First-principles data

a-Si3N4 (F: 4.3 nm⁻², NH: 4.3 nm⁻²), reaction N-H* + Ru(PhEt)(Et-chd) → N-Ru(PhEt)(Et-chd·H)* (Ru(PhEt)(Et-chd) = (1-ethyl-1,4-cyclohexadiene)(ethylbenzene)ruthenium), slab cell with a surface area of 1.16 nm² / HSE06-D3(BJ)//r²SCAN+rVV10 (remark: not checked against measurements; its edge-sharing tetrahedra may be unusually reactive; one patch of a glass that a learned potential made; the path runs on past a lower product; the slab has a lower form) / reaction energy with the products still adsorbed, referenced to the separated reactants: 0.18 eV
TiN(111) capped by 1 ML O in the next-layer N positions, with one in three O bearing H, reaction O-H* + Zr(NMe2)4 → O-Zr(NMe2)3* + HNMe2 (with further changes of bonds; Zr(NMe2)4 = tetrakis(dimethylamido)zirconium), slab cell with a surface area of 0.93 nm² / r²SCAN+rVV10 (remark: not checked against measurements; other bonds change too; the gaseous product is hardly bound there) / reaction energy with the products still adsorbed, referenced to the separated reactants: -3.29 eV
α-cristobalite SiO2(101) with 4.9 Si-H per nm², reaction Si-H* + RuO4 → Si-(RuO4·H)*, 1.63 nm² cell / ωB97M-V//r²SCAN+rVV10 (remark: not checked against measurements) / reaction energy with the products still adsorbed, referenced to the separated reactants: -4.50 eV
bare W(110), reaction Al(iBu)3 → C12H26Al* + H* (by C-H scission; Al(iBu)3 = triisobutylaluminium) at a full inhibitor layer of butanethiol (bound by BuSH → C4H9S* + ½ H2; 6.1 per nm²), less one molecule per cell,, 1.48 nm² cell / optB88-vdW//r²SCAN+rVV10 (remark: not checked against measurements; the reference layer relaxed to a lower form) / reaction energy with the products still adsorbed, referenced to the separated reactants: -0.09 eV
pristine Mo(110), reaction C8H20NSi* + H2 → SiMe2(nBu)(NMe2) + H* at a full inhibitor layer of butyl(dimethylamino)dimethylsilane (bound by SiMe2(nBu)(NMe2) → SiC8H20N* + ½ H2; 2.0 per nm²), slab cell with a surface area of 1.54 nm² / RPBE//r²SCAN+rVV10 (remark: r2SCAN+rVV10 missed its lab check on layers' densities and losses) / reaction energy with the products still adsorbed, referenced to the separated reactants: -0.48 eV / reaction energy from the separated reactants to the separated products: -1.89 eV / byproduct desorption energy, E_des: -1.41 eV
pristine Co(0001), reaction CoCp(CO)2 → Co(CO)2* + C5H5* (CoCp(CO)2 = dicarbonyl(cyclopentadienyl)cobalt) at a full inhibitor layer of (dimethylamino)trimethylsilane (bound by SiMe3(NMe2) → SiC5H14N* + ½ H2; 2.0 per nm²), less one molecule per cell,, slab cell with a surface area of 1.47 nm² / optB88-vdW//r²SCAN+rVV10 (remark: not checked against measurements; other bonds change too) / reaction energy with the products still adsorbed, referenced to the separated reactants: -2.38 eV
amorphous HfO2 with 6.7 OH per nm², reaction [C4H9S]* + ZrCl4 → Cl* + [C4H9S]ZrCl3 at a full inhibitor layer of butanethiol (bound by BuSH + OH* → C4H9S* + H2O; 3.3 per nm²), 1.19 nm² cell / ωB97M-V//r²SCAN+rVV10 (remark: not checked against measurements; in the adsorbed product the ligand only bridges to the surface; one patch of a glass that a learned potential made) / reaction energy with the products still adsorbed, referenced to the separated reactants: -1.07 eV
hydroxylated hexagonal La2O3(0001) (10.0 OH/nm²), reaction Ru(tmm)(CO)3 → Ru(tmm)(CO)2* + CO (Ru(tmm)(CO)3 = tricarbonyl(trimethylenemethane)ruthenium), slab cell with a surface area of 1.20 nm² / optB88-vdW//r²SCAN+rVV10 (remark: not checked against measurements; other bonds change too; the slab has a lower form; the surface has many forms, and lower ones may exist) / reaction energy with the products still adsorbed, referenced to the separated reactants: 0.48 eV / reaction energy from the separated reactants to the separated products: 0.67 eV / byproduct desorption energy, E_des: 0.19 eV
model of the native oxide film on cobalt, wurtzite CoO(0001) with bridging OH at a surface density of 5.7 nm⁻², reaction HfCp2Me2 → Hf(C5H5)2Me* + Me* (HfCp2Me2 = bis(cyclopentadienyl)dimethylhafnium), slab cell with a surface area of 1.40 nm² / HSE06-D3(BJ)//r²SCAN+rVV10 (remark: not checked against measurements) / reaction energy from the separated reactants to the adsorbed products, with the surface annealed: -1.57 eV
amorphous Al2O3 bearing 7.2 fluorine atoms per square nanometer, reaction [C6H6N]H* + Ru(EtCp)2 → [C6H6N]Ru(EtCp)* + EtCpH (Ru(EtCp)2 = bis(ethylcyclopentadienyl)ruthenium) at a full inhibitor layer of aniline (bound by aniline → aniline*; 0.9 per nm²), slab cell with a surface area of 1.11 nm² / rev-vdW-DF2//r²SCAN+rVV10 (remark: not checked against measurements; one patch of a glass that a learned potential made; the slab has a lower form) / reaction energy with the products still adsorbed, referenced to the separated reactants: 0.60 eV
H-terminated Ge(100)-(2×1), one H per surface dimer atom, reaction Ge-H* + MoOCl4 → Ge-Cl* + MoHOCl3, slab cell with a surface area of 1.28 nm² / HSE06-D3(BJ)//r²SCAN+rVV10 with a ωB97M-V cluster correction (remark: not checked against measurements) / reaction energy with the products still adsorbed, referenced to the separated reactants: -0.94 eV / reaction energy from the separated reactants to the separated products: -0.38 eV / byproduct desorption energy, E_des: 0.56 eV
bare Ru(0001), reaction C8H20NSi* → CH2* + C7H18NSi* at a full inhibitor layer of (tert-butyl)(dimethylamino)dimethylsilane (bound by SiMe2(tBu)(NMe2) → SiC8H20N* + ½ H2; 1.9 per nm²), 1.57 nm² cell / rev-vdW-DF2//r²SCAN+rVV10 (remark: r2SCAN+rVV10 missed its lab check on layers' densities and losses; other bonds change too; the products may lie far above their lowest places) / reaction energy excluding product desorption: 0.26 eV
amorphous RuO2 film on Ru(0001) bearing 3.8 OH/nm² (model of the native oxide on Ru), reaction RuCp2 → C10H9Ru* + H* (by C-H scission; RuCp2 = bis(cyclopentadienyl)ruthenium), slab cell with a surface area of 1.57 nm² / optB88-vdW//r²SCAN+rVV10 (remark: not checked against measurements; its electronic state is in doubt; one patch of a glass that a learned potential made) / reaction energy from the separated reactants to the adsorbed products, with the surface annealed: -0.44 eV
Si(100)-(2×1), with one H on each dimer atom, reaction MoO2(acac)2 → MoC10H14O5* + O* (MoO2(acac)2 = bis(acetylacetonato)dioxomolybdenum), 2.36 nm² cell / HSE06-D3(BJ)//r²SCAN+rVV10 (remark: not checked against measurements; other bonds change too) / reaction energy with the products still adsorbed, referenced to the separated reactants: -2.10 eV
monoclinic ZrO2(-111), hydroxylated (4.5 bridging OH per nm²), reaction O-H* + Ru(acac)3 → O-Ru(acac)2* + Hacac (Ru(acac)3 = tris(acetylacetonato)ruthenium), slab cell with a surface area of 1.33 nm² / optB88-vdW//r²SCAN+rVV10 (remark: not checked against measurements) / reaction energy with the products still adsorbed, referenced to the separated reactants: -1.59 eV / reaction energy from the separated reactants to the separated products: 0.24 eV / ΔE_rxn (separated reactants → separated products, surface annealed): -0.95 eV / byproduct desorption energy, E_des: 1.83 eV
model native oxide of Mo: a-MoO3, 4.1 OH nm⁻², reaction O-H* + MoO2Cl2 → O-MoO2Cl* + HCl at a full inhibitor layer of bis(dimethylamino)dimethylsilane (bound by SiMe2(NMe2)2 + H* → SiC4H12N* + C2H7N; 2.0 per nm²), slab cell with a surface area of 1.46 nm² / HSE06-D3(BJ)//r²SCAN+rVV10 (remark: not checked against measurements; one patch of a glass that a learned potential made) / reaction energy with the products still adsorbed, referenced to the separated reactants: -0.39 eV / reaction energy from the separated reactants to the separated products: -0.08 eV
Si0.5Ge0.5(100)(2×1) at 1 ML H coverage (one H on each dimer atom), reaction Ge-H* + Si3H8 → Ge-SiH3* + SiH3(SiH3), slab cell with a surface area of 1.22 nm² / ωB97M-V//r²SCAN+rVV10 (remark: not checked against measurements; one random arrangement of the alloy) / reaction energy with the products still adsorbed, referenced to the separated reactants: -0.74 eV / reaction energy from the separated reactants to the separated products: -0.41 eV / byproduct desorption energy, E_des: 0.33 eV
pristine Cu(111), reaction C8H18O3P* + H2 → OctPO3H2 + H* at a full inhibitor layer of octylphosphonic acid (bound by OctPO3H2 → PC8H18O3* + ½ H2; 5.4 per nm²), slab cell with a surface area of 1.48 nm² / optB88-vdW//r²SCAN+rVV10 (remark: r2SCAN+rVV10 missed its lab check on layers' densities and losses) / reaction energy with the products still adsorbed, referenced to the separated reactants: 0.45 eV
clean (100) surface of TiC, reaction Hf(NEtMe)4 → C12H31HfN4* + H* (by C-H scission; Hf(NEtMe)4 = tetrakis(ethylmethylamido)hafnium), slab cell with a surface area of 1.21 nm² / RPBE//r²SCAN+rVV10 (remark: not checked against measurements) / reaction energy with the products still adsorbed, referenced to the separated reactants: 1.77 eV